DFT results

We ran r2SCAN shifted to the HSE06 gap on tetragonal Bi₂O₂S (space group I4/mmm, #139) and found that its refractive index at 589 nm (across c) is 3.53 and its refractive index at 589 nm (along c) is 3.10.
When cubic TlNaK₂F₆ (space group Fm3̄m, #225) is calculated with r²SCAN, the mean electron mass is 0.78 electron masses.
When hexagonal Sn₃ZnZr₅ (space group P6₃/mcm, #193) is calculated with r²SCAN, the absorption of a small sphere in water (400 to 700 nm) is 14 μm²/μm³ and the absorption of a small sphere in water (700 to 1350 nm) is 5.6 μm²/μm³.
When La11Ir4In9 (space group Cmmm) is calculated with r²SCAN, the plasma frequency is 2.53 eV, the rms Fermi velocity is 3.21 ×10⁵ m/s, the resistivity times mean free path is 26.9 ×10⁻¹⁶ Ω m², the lowest plasma frequency is 1.73 eV, the highest plasma frequency is 3.45 eV and the resistivity times mean free path along best axis is 15.5 ×10⁻¹⁶ Ω m².
We ran r²SCAN on hexagonal Al₂Pd₄ScY (space group P6̄m2, #187) and found that its resistivity times mean free path along worst axis is 19.2 ×10⁻¹⁶ Ω m².
When rhombohedral Sn₂GaPd₄Sr (space group R3̄m, #166) is calculated with r²SCAN, the resistivity times mean free path along worst axis is 24.9 ×10⁻¹⁶ Ω m².
We ran r²SCAN on orthorhombic AuTh₃C (space group Cmcm, #63) and found that its states at Fermi level with spin-orbit coupling is 0.76 per eV per atom.
We ran r2SCAN+rVV10 on Ba2Sr4N3I3 (space group P-3m1) and found that its nearest neighbours (Sr–N) is 2.67 Å, its nearest neighbours (Ba–N) is 2.76 Å and its nearest neighbours (Sr–I) is 3.43 Å.